Computed values

Within PBEsol, a (110) slab of MgCoAs (space group No. 62) (5.0 Å thick film) is found to have a surface energy γ of 1.4 J/m2.
A (100) slab of VPt7 (space group No. 139) (7.8 Å thick film) was studied in r2SCAN, where its surface energy γ equals 2.2 J/m2.
A (11-20) slab of Rh3NiGa2 (space group No. 164) (4.2 Å thick film) was studied in MACE-MPA-0 (machine-learned potential), where its surface energy γ equals 1.6 J/m2.
A (010) slab of Sc2SbBi (space group No. 57) (10.8 Å thick film) was studied in HISS (remark: doubtful: it includes the strain energy of another functional's geometry), where its surface energy γ equals 0.9 J/m2.